{"formula": "ordered Mg₀.₅Zn₀.₅Se", "sg": "P4̄m2, no. 115", "case": "lanthanum-on-magnesium substitution, ordered alloy", "xc": "HSE06 + a hydrogenic model with r²SCAN's band mass", "remark": "less sure for a partly filled d or f shell; the host's gap may be too narrow; this method missed its lab check", "(0/+) defect level above the top of the valence band [eV]": 2.90, "(0/+) defect level below the bottom of the conduction band [eV]": 0.04}
{"formula": "Se at the coincidence interface of Cu(111) with Ru(0001)", "case": "one solute atom per 0.72 nm², matched at 13:12 surface cells, rotated by 16.1°, Ru strained by -2.7% and -2.7%", "xc": "r2SCAN meta-GGA", "remark": "not checked against measurements; an idealized interface, with no sites tried inside the Ru; the conductor would break within itself first", "E_seg^FS, solute from a bulk substitutional site in Cu to the Cu fracture surface (negative = binding) [eV]": -2.35}
{"formula": "the reaction COH* → OH* + C* on Al/Ru-terminated RuAl(110)", "xc": "rev-vdW-DF2", "transition-state C–O bond length for the bond being broken [Å]": 1.80, "TS imaginary mode frequency with a frozen slab (absolute value) [cm^-1]": 341, "net charge on the adsorbate at the saddle point (Bader partitioning) [e]": -1.09, "ZPE correction to the forward barrier [eV]": -0.06}
{"formula": "TiCpCl3 adsorbed on Si-terminated C54-TiSi2(111) precovered with 8.8 Si per nm²", "case": "supercell area of 1.82 nm²", "xc": "rev-vdW-DF2", "remark": "the search may have missed a lower arrangement of the layer", "longest Ti-C bond length in the adsorbate [Å]": 2.37, "intramolecular C–C bond length of the adsorbed species [Å]": 1.42, "longest Ti-Cl bond length in the adsorbate [Å]": 2.25}
{"formula": "inverse spinel zinc orthostannate", "sg": "P4₁22, no. 91", "case": "iridium-on-zinc substitution, at the 4a Wyckoff position with 6 O nearest neighbours, average distance 2.13 Å", "xc": "DD-RSH-CAM", "remark": "a further charge may be stable", "most positive stable charge [e]": 3, "lowest stable charge state q [e]": 0.00}
{"formula": "α-cristobalite SiO₂(101) surface with 4.9 single silanol groups per nm²", "case": "band of the antisymmetric C-H stretch of CH3 bonded to N (the higher in wavenumber of 2 such; one mode per cell) at the reacting site after the step O-HfCl3* + MeNH2 → O-HfCl2(NHMe)* + HCl (earlier: HfCl4 binds at O-H and loses Cl as HCl), 1.6 nm² surface cell", "xc": "GGA-PBEsol", "remark": "another conformer than in r2SCAN+rVV10; the product may have lower forms", "average bond length for the stretching mode [Å]": 1.101}
{"formula": "amorphous mixed oxide of indium, gallium and zinc in the atomic proportions 1:4:1", "case": "In atom (bonded to 6 O; 3.91 Å from the defect) at an O vacancy holding two H (charge 0; as two H on metals; the missing O was bonded to 2 Ga and 1 Zn; nearest metals Ga at 1.8 Å, Ga at 2.4 Å, Zn at 2.6 Å, Ga at 3.0 Å and Ga at 3.6 Å)", "xc": "r2SCAN meta-GGA", "remark": "such values missed their lab check, which had only other elements; a learned potential made the glass; includes a lasting rearrangement of the glass", "¹¹⁵In nuclear quadrupole coupling constant (C_Q) [MHz]": 220, "EFG tensor asymmetry": 0.77}
{"formula": "amorphous In-Zn oxide (In:Zn = 1:1)", "case": "Zn atom (bonded to 4 O; to 5 O without the defect; 3.11 Å from the defect) at interstitial H (charge -1; as a hydroxyl; nearest metals In at 2.5 Å, In at 2.5 Å, In at 2.7 Å, Zn at 2.8 Å and In at 2.9 Å)", "xc": "LAK on r²SCAN geometries", "remark": "such values missed their lab check; a learned potential made the glass; it may ionize in a larger cell; metals trap two of the electrons, and in HSE06 such forms are almost never as stable as charge +1", "⁶⁷Zn NQCC (C_Q) [MHz]": 20.9}
{"formula": "surface-fluorinated monoclinic ZrO₂(1̄11) (F coverage: 18.0 atoms/nm²)", "case": "ligand transfer F* + TiCl4 → Cl* + TiFCl3, which hands Cl to a top Zr atom (originally bonded to 5 F and 3 O; already with 2 Cl in place of as many F), 1.33 nm² supercell", "xc": "RPBE//r²SCAN+rVV10", "remark": "r2SCAN+rVV10 missed its lab check on barriers; a ligand has nearly transferred in the adsorbed state; a lower path may exist; other bonds change too; the saddle covers only part of the step; the starting surface has a lower form; the surface is metastable, as it has a lower form", "activation energy from the adsorbed state [eV]": 0.97}
{"formula": "HNMe2 + clean ZrN(100) adsorption system", "case": "non-dissociative adsorption, θ = 0.73 nm⁻²", "xc": "r²SCAN+rVV10", "Q_Bader(adsorbate), net [e]": -0.05, "adsorption-induced work function change [eV]": -0.31}
{"formula": "Pt₂Si (diplatinum silicide)", "sg": "I4/mmm, no. 139", "xc": "RPBE on rescaled r²SCAN geometries", "remark": "not checked against measurements", "bulk ballistic G/A along [001] (T = 300 K) [×10¹⁵ S/m²]": 0.970}
{"formula": "amorphous oxide of Ga and Zn in the atomic ratio 2:1", "case": "Zn atom (bonded to 4 O; 3.28 Å from the defect) at an O vacancy holding two H (charge +2; as one H on metal and a hydroxyl; the missing O was bonded to 2 Ga and 2 Zn; nearest metals Ga at 1.9 Å, Zn at 1.9 Å, Ga at 2.4 Å, Zn at 2.5 Å and Zn at 3.3 Å)", "xc": "HSE06 on r²SCAN geometries", "remark": "such values missed their lab check; a learned potential made the glass; the sign means little, as η is near 1", "⁶⁷Zn NQCC (C_Q) [MHz]": -17.0}
{"formula": "MoN (molybdenum mononitride)", "sg": "Pnma, no. 62", "case": "lanthanum diffusion by exchange with a vacancy, Mo-site substitution plus Mo vacancy, b < c < a cell convention", "xc": "RPBE on r²SCAN geometries", "remark": "the same calculation in r2SCAN missed its lab check; the perfect host can distort, which makes this less sure; a structure wasn't relaxed in its final electronic state", "E_a for diffusion at constant c_v [eV]": 1.81}
{"formula": "Nb2N", "sg": "P-31m", "case": "C trapped at a vacancy of Nb, C next to 5 Nb and 2 N", "xc": "r2SCAN meta-GGA", "QTAIM atomic charge q(C) [e]": -1.56, "QTAIM atomic basin volume of C [Å3]": 11.8}
{"formula": "parallel-plate capacitor of wurtzite-type Al₀.₆₇Sc₀.₃₃N(0001) with both Mo(110) plates grounded", "case": "8 cation planes thick, ordered alloy with zigzag chains of the rarer cation, at +2% biaxial strain, bcc Mo strained to fit the film, abrupt single-domain model", "xc": "RPBE on r²SCAN+rVV10 geometries", "remark": "not checked against measurements; the electrode is strained by up to 5.7%", "E_⊥ in the film (normal to the film plane, negative if opposing P) [MV/cm]": 1.4}
{"formula": "RuTi", "sg": "Pm3̄m, no. 221", "case": "Ga impurity, chemical potentials bounded by the elemental phases or spontaneous vacancy formation, competing compounds not considered", "xc": "RPBE on r²SCAN geometries", "remark": "the same calculation in r2SCAN missed its lab check; this route is in doubt", "Ru-rich equilibrium activation enthalpy of diffusion via V_Ru, with its most stable site as the zero of energy [eV]": 8.57, "activation energy for Ti-vacancy-mediated diffusion at equilibrium under Ru-rich conditions, referenced to the most stable site [eV]": 4.53, "activation energy for Ru-vacancy-mediated diffusion at equilibrium under Ti-rich conditions, referenced to the most stable site [eV]": 4.85, "Ti-rich equilibrium activation enthalpy of diffusion via V_Ti, with its most stable site as the zero of energy [eV]": 6.73}
{"formula": "clean (001) face of HfO₂ in the monoclinic phase", "case": "C atom (bonded to 3 H and Si; one of 3 alike) of intact adsorbed SiMe4, coverage 0.95 × 10¹⁴ cm⁻²", "xc": "HSE06 ΔSCF on r²SCAN+rVV10 geometries", "remark": "not checked against measurements; the surface is metastable, as it has a lower form", "core-level C 1s binding-energy shift (relative to C bonded to 3 H and Si in gaseous SiMe4) [eV]": -0.05}
{"formula": "SiC (silicon carbide)", "sg": "P6₃mc, no. 186", "case": "substitutional Si on the C site at the Si core of the vacancy Frank partial, 4H, 1/4[0001] Burgers vector, ⟨11-20⟩ line, (0001) fault, lowest core configuration found, one defect per 12.3 Å of dislocation line", "xc": "HSE06 on r²SCAN geometries", "remark": "the same calculation in r2SCAN missed its lab check in Si; the clean core has a lower form, which was corrected for; the core shifts or is rebuilt, so it depends on the defects' spacing", "segregation energy to the dislocation with E_F at VBM + 0.59 eV, sign chosen so that positive means attraction [eV]": 4.08, "segregation energy to the dislocation with E_F at VBM + 2.27 eV, sign chosen so that positive means attraction [eV]": 4.08}
{"formula": "reaction of adsorbed ZrI₄ with adsorbed SiI₃ to adsorbed ZrI₃ and adsorbed SiI₄ on Si-terminated ZrSi₂(021) (axes c < a < b)", "xc": "rev-vdW-DF2", "remark": "this method missed its lab check; a lower path, on which other bonds change too, may exist; the barrier may be far too high, as the top wasn't joined to the reactant; no saddle, as the path falls straight to the products; further bonds break past the saddle", "barrier along the proposed path, relative to the separately adsorbed reactants [eV]": 0.46}
{"formula": "beta-Si3N4", "sg": "P63/m", "case": "Al on Si's site next to Hf on Si's site, charge 0, spin 1/2, about Cs symmetry, nucleus: Al with 4 N at 1.79 to 1.86 Å, part of the defect, 1.86 Å from the atom with the most spin", "xc": "HSE06 hybrid DFT", "remark": "the isotropic part lacks core polarization", "smallest-magnitude principal component of A(²⁷Al) [MHz]": -19.1, "intermediate-magnitude principal value of the ²⁷Al hyperfine tensor [MHz]": -20.9, "principal ²⁷Al hyperfine coupling of largest magnitude [MHz]": -21.0}
{"formula": "conversion of adsorbed SiH₄ to adsorbed SiH₃ plus adsorbed hydrogen on Ru(0001) covered beforehand by 1.3 hfac per nm²", "case": "1.59 nm² cell, hfac: hexafluoroacetylacetonate", "xc": "harmonic transition-state theory on r²SCAN+rVV10//rev-vdW-DF2", "remark": "the same calculation in rev-vdW-DF2 missed its lab check on clean surfaces' barriers; no saddle, as the path falls straight to the products; may be too fast, as any rise to the separated fragments isn't counted; a reactant or product has no intact minimum", "log10 of the reverse reaction rate per site in s⁻¹ at unit coverages and 300 °C": 10.5}
{"formula": "silicon vacancy (V_Si) in the vicinity of the Si(111)-Si₃N₄ interface", "case": "Δz = 7.0 Å into Si from interface 1, site with coordination 4 (all Si)", "xc": "TASK", "remark": "one site in one model; the same calculation in HSE06 missed its lab check", "thermodynamic transition level ε(0/-1) relative to the Si valence band maximum [eV]": 0.72}
{"formula": "individual gallium atom adsorbed on Si(111) whose outermost atoms are each terminated by one chlorine atom", "xc": "transition-state theory on HSE06//r²SCAN+rVV10 with r²SCAN+rVV10's prefactor", "remark": "the same calculation in r2SCAN+rVV10 missed its lab check on barriers; the program warned about an electronic state; may depend on the cell and k-mesh; only a scale, as the barrier is under 3 kT", "adatom hop rate per path along the easy diffusion direction at 400 °C [s⁻¹]": 1.7e+11}
{"formula": "wet-etch step in which HCl in water breaks the Al-N bond of the AlN cluster model AlCl₂(H₂O)-NH₂", "case": "route starting with metal binding of the new group, in 1 M pre-associated etchant with 3 extra explicit solvent waters", "xc": "ωB97M-V/SMD//B3LYP-D4", "remark": "this method missed its lab check; the metal has fewer neighbors than in many solids, so may react far more easily than its film; the metal may hold too few waters; ωB97M-V's barriers on metals are below measured ones", "largest free energy barrier at 25 °C measured from the reactants or any preceding minimum [kJ/mol]": 83.8, "log10 of the Eyring rate constant per bond (s⁻¹) at 25 °C and 1 M preassociated etchant": -1.9}
{"formula": "gaseous c-C4H2F6", "case": "name: 1,1,2,2,3,3-hexafluorocyclobutane", "xc": "binary-encounter-Bethe (BEB) theory on G0W0 levels//ωB97X-D3(BJ)", "remark": "not checked against measurements", "total electron-impact ionization cross section at 15 eV [Å²]": 0.218, "total electron-impact ionization cross section at 20 eV [Å²]": 1.72, "total electron-impact ionization cross section at 30 eV [Å²]": 5.84, "total electron-impact ionization cross section at 50 eV [Å²]": 10.6, "total electron-impact ionization cross section at 70 eV [Å²]": 12.7, "total electron-impact ionization cross section at 100 eV [Å²]": 13.6}
{"formula": "the reaction Mo(PhMe)2* → Mo(PhMe)* + PhMe* on Mo(110) precovered with 9.1 H per nm²", "case": "1.75 nm² cell", "xc": "harmonic transition-state theory on rev-vdW-DF2", "remark": "this method missed its lab check on clean surfaces' barriers; the path may rise further; any barrier to entering the layer is left out; only an estimate, as no saddle converged; may be too fast, as any rise to the separated fragments isn't counted", "log10 of the reactive sticking probability at 300 °C, assuming no blocking by the layer": 0.0}
{"formula": "clean (010) face of β-Ga₂O₃", "case": "reaction TiCl4 → TiCl3* + Cl* (dissociative adsorption), 1.37 nm² supercell", "xc": "rev-vdW-DF2//r²SCAN+rVV10", "remark": "not checked against measurements; other bonds change too", "product energy referenced to the separated reactants [eV]": -3.38}
{"formula": "an SnS-type monolayer of SnSiSe2 (Si and Se above, Sn and Se below)", "case": "in a form with the polar displacement turned along the zigzag axis, on the polar form's lattice", "xc": "DFT-LDA", "remark": "not checked against measurements", "energy relative to the polar phase [meV per 4-atom cell]": 86.91}
{"formula": "polar orthorhombic (space group No. 29) HfO₂ with Ca on 3.12% of cation sites, compensating V_O on 1.56% and uncompensated V_O on 3.12% of O sites", "case": "0 GPa, Hf₃₁CaO₆₁ quasirandom supercell, single configuration", "xc": "HSE06 hybrid DFT", "remark": "not checked against measurements", "unit-cell dimension a [Å]": 5.248, "b-axis length [Å]": 5.032, "lattice parameter c [Å]": 5.068}
{"formula": "amorphous oxide of Ga and Zn in the atomic ratio 1:2", "case": "O atom (bonded to 1 Ga and 2 Zn; 3.65 Å from the defect) at interstitial H (charge -1; as H on metal; nearest metals Zn at 1.7 Å, Ga at 1.8 Å, Ga at 2.7 Å, Zn at 2.8 Å and Zn at 3.0 Å)", "xc": "LAK on r²SCAN geometries", "remark": "such values missed their lab check; a learned potential made the glass; usually not the lowest form at this charge; includes a lasting rearrangement of the glass", "oxygen-17 quadrupolar coupling C_Q [MHz]": 4.82}
{"formula": "bare Pnma-NiSi(010) (shortest cell edge along b)", "case": "C atom (bonded to 3 H and N; one of 2 alike) of intact adsorbed SiH3(NMe2), coverage 0.89 × 10¹⁴ cm⁻²", "xc": "r²SCAN on r²SCAN+rVV10 geometries", "remark": "the thin slab distorts; the surface is metastable, as it has a lower form", "net Bader charge of the carbon atom in the ground state [e]": 0.28, "Bader charge on C in the core-hole state, including the charge of the hole [e]": -0.81, "adsorbate's uptake of Bader electrons in response to core ionisation (overstates the charge transfer)": 0.49, "initial-state C 1s CLS range over like atoms (max − min) [eV]": 0.06}
{"formula": "CH3O adsorbed on Ir(111) precovered with 2.9 CH2CHCH2 per nm²", "case": "1.03 nm² cell", "xc": "rev-vdW-DF2", "remark": "this method missed its lab check on clean surfaces", "E_form (ref. CH₄(g), H₂O(g), H₂(g)) [eV]": 1.09, "weakening of adsorption relative to the clean surface (positive if weaker) [eV]": -0.04}